Calculated properties

Formula	Symmetry	Case	Method	Remark	Result
clean (111) surface of Cu2O	-	surface Cu atom (bonded to 2 O, and to Cl of the adsorbate; 0.5 Å below the adsorbate-free surface's top heavy atom) beside reacted Si2Cl6 (split into Cl4Si2 (on Cu and O) and 2 × Cl (on Cu)), coverage 0.81 per nm²	r2SCAN on r2SCAN+rVV10 geometries	another termination may be more stable; the surface is metastable, as it has a lower form; other products may be lower	ground-state q_Bader(Cu) 0.68 e
uncovered (111) face of copper	-	surface Cu atom (bonded to H and 9 Cu; level with the adsorbate-free surface's top heavy atom; one of 3 alike) beside the adsorbed product of the step SiHMe3 → SiMe3* + H*, coverage 1.14 per nm²	r2SCAN on r2SCAN+rVV10 geometries	the product may have lower forms	ground-state q_Bader(Cu) 0.08 e; q_Bader(Cu) with the core hole (hole charge included) 0.57 e
m-hafnium(IV) oxide	-	nearest-neighbor Cu_i–Al_Hf pair, charge 0, atom: Cu with 5 O at 1.99 to 2.21 Å, 1 Al at 2.42 Å and 2 Hf at 2.80 to 2.82 Å, part of the defect	r2SCAN	-	Cu Bader charge q (ground state) 0.64 e
RuSi (ruthenium monosilicide)	Pm-3m, cubic	vacancy-assisted copper migration, on Ru's site, paired with a vacancy of Ru	r2SCAN	-	net Bader charge of the Cu atom in the transition state -0.10 e; m_Cu at the TS 0 μB; V_rel (saddle point) 3.1 Å3; nearest copper-silicon distance at the transition state 2.44 Å; nearest copper-ruthenium distance at the transition state 2.76 Å